Simulation summary

[PBEsol] rhombohedral Ti-Ta-Ru-Co compound TiTaRuCo3 (R3m): calculated density = 11.04 g/cm3, mean nearest-neighbour distance = 2.493 Å, unit cell dimension a = 4.705 Å, c lattice constant = 11.93 Å, average distance from the Ta site to its 16 nearest neighbors = 2.823 Å